Within GGA-PBEsol, YHg (No. 225) is found to have an electronic density of states near the Fermi level (within about 0.2 eV) of 1.266 states/eV per atom, a mean magnitude of the group velocity on the Fermi surface of 3.901 10⁵ m/s and a ΔE relative to the CsCl-type structure of 269.5 meV per atom.